Computed values

Formula, Space group, System, expt., Theory, Remark, Mean electron mass [m_e]
monoclinic In2GaYN4, "Pm, #6", under an applied pressure of 1.5 GPa, -, DFT-LDA, -, 0.12
tetragonal Hf2ZrSiO8, "I-4m2, #119", "biaxially strained by +1.5% in the (001) plane, cell otherwise fixed", -, r2SCAN meta-GGA, -, 0.64
SiO2, Pna21, "+3% biaxial strain in the (001) plane, other dimensions held", "SiO2 (amorphous): electron mass = 0.5 m_e (film, tunnelling effective mass, thermally grown thin oxide, Fowler-Nordheim tunnelling)", DFT (PBE), -, 0.56
monoclinic Pb4SeSTe2, "P2/m, #10", -, -, DFT (PBE), doubtful, 0.12
rhombohedral Al2PSb, "R3m, #160", -, -, r2SCAN meta-GGA, doubtful, 0.35
monoclinic Li6S2HCl, "C2, #5", -, -, DFT (PBEsol), -, 0.59
wurtzite GaP, "P6_3mc, #186", -, "GaP (F-43m): electron mass = 0.34 m_e (minimum on [100] axis, liquid-helium temperature)", WC, -, 0.17
trigonal YbMg2SbBi, "P3m1, #156", under uniaxial strain of -0.75% in the [0001] direction, -, DFT (PBE), -, 0.25